DFT results

compound & symmetry & theory & mean Bader basin volume (Bi) [Å³] & mean Bader basin volume (Sb) [Å³] & mean Bader basin volume (O) [Å³] \\
\hline
BiSbO$_4$ & Cmcm & r2SCAN & 19.0 & 8.6 & 13.6 \\